Computed values

Within EAM (force field), NiWMo2 in Cmm2 (+0.8% uniaxial strain along [100]) (remark: doubtful: it relaxed to a cell whose proportions differ from the given one's by over 8%) is found to have an E_strain of 0.875 meV per atom and an applied uniaxial stress (σ > 0 for tension) of 2.336 GPa.

tetragonal Pb2TiHfO6 in P4/mmm, tetragonal was studied in PET-MAD-S 1.6 (machine-learned potential), where its volume per atom equals 13.2 Å^3/atom.